Computed values

When the (11-20) rhombohedral Hf₃C₂ surface in R-3m (film thickness 4.9 Å) is calculated with DFT (r2SCAN), the γ_surf is 3.04 J m-2.
We ran hybrid DFT (HSE06) on tetragonal SmTiGe in I4/mmm and found that its density of states within about 0.2 eV of the Fermi energy is 0.373 states/eV per atom, its electron spin polarization in an energy window around EF is 45.75 % and its highest spin moment of any atom is 5.404 Bohr magnetons.
We ran hybrid DFT (HSE06) on rhombohedral CsCrTe₂ in R-3m (remark: doubtful: it includes the strain energy of another functional's geometry) and found that its formation energy is -0.79 eV atom⁻¹.
We ran rMGGAC on tetragonal ordered Mg₀.₂₅Hg₀.₂₅Zn₀.₅Se in I-42m and found that its theoretical bandgap is 2.24 eV.